Simulation summary

With r²SCAN, we obtain for an O atom (bonded to 2 In and 2 Zn; 3.99 Å from the defect) at an O vacancy holding one H (charge -1; as H on metal; the missing O was bonded to 1 In, 1 Ga and 1 Zn; nearest metals In at 1.5 Å, Ga at 1.6 Å, Ga at 2.6 Å, Ga at 3.5 Å and Ga at 3.6 Å) in a-InGaZnO<sub>4</sub> (remark: such values missed their lab check; a learned potential made the glass; the structure isn't a minimum in HSE06; metals trap two of the electrons, and in HSE06 such forms are almost never as stable as charge +1) a quadrupole coupling C_Q of ¹⁷O of 2.17 MHz and a field-gradient asymmetry η of 0.09.